DFT results

cubic Ti2MoCu(110) in Fm-3m, 6.5 Å thick film; hybrid DFT (HSE06) (remark: doubtful: it includes the strain energy of another functional's geometry); surface energy: 2.2 J/m2
tetragonal Mg3ZnO4(100) in P4/nmm, 7.5 Å thick film; vdW-DF3-opt2 (remark: doubtful: it includes the strain energy of another functional's geometry); surface energy: 2.2 J/m2
rhombohedral ScPt3Ga3(10-11) in R-3, 11.0 Å thick film; MACE-MPA-0 (machine-learned potential); surface energy: 1.1 J/m2
monoclinic Ca2ScCu9(100) in C2/m, 4.1 Å thick film; hybrid DFT (HSE06) (remark: doubtful: it includes the strain energy of another functional's geometry); surface energy: 1.0 J/m2
rhombohedral HfTiNi2(11-20) in R-3m, 4.1 Å thick film; r2SCAN+rVV10; surface energy: 2.2 J/m2
InAl3AsSb3 in Cm, (010) surface, 8.7 Å film; r2SCAN+SOC (remark: doubtful: it includes the strain energy of another functional's geometry); surface energy: 0.6 J/m2
tetragonal Ta4Pt(100) in I4/m, 10.6 Å thick film; PET-OMAD-S (machine-learned potential); surface energy: 2.5 J/m2
PbSnSSe in R3m, (11-20) surface, 8.4 Å film; r2SCAN+rVV10 (remark: doubtful: the cells may differ in a second way, such as a distortion that only some of them made, so their differences needn't come from the stated change); surface energy: 0.3 J/m2
rhombohedral BaPbF6(11-20) in R-3, 7.4 Å thick film; mBEEF (remark: doubtful: it includes the strain energy of another functional's geometry); surface energy: 0.2 J/m2
orthorhombic Fe4PtNi(110) in Pmmm, 8.3 Å thick film; DFT (r2SCAN); surface energy: 2.1 J/m2
BeZn3Se4 in I-42m, (100) surface, 13.8 Å film; PET-OMat-S+D3(BJ) (machine-learned potential); surface energy: 1.3 J/m2
orthorhombic Mo3CrC4(100) in Imm2, 7.1 Å thick film; MACE-MPA-0 (machine-learned potential); surface energy: 2.9 J/m2
Cd2Zn2Se3Te in R3m, (11-20) surface, 6.3 Å film; SevenNet-0 (machine-learned potential); surface energy: 0.3 J/m2
CsAuTe2Se in C2/c, (110) surface, 11.6 Å film; TPSS (remark: doubtful: it includes the strain energy of another functional's geometry); surface energy: 0.2 J/m2
Sc2In2S in R-3m, (11-20) surface, 3.5 Å film; r2SCAN+SOC; surface energy: 0.9 J/m2
tetragonal RhNi3Al4(110) in P4/mmm, 6.1 Å thick film; DFT (PBEsol); surface energy: 1.9 J/m2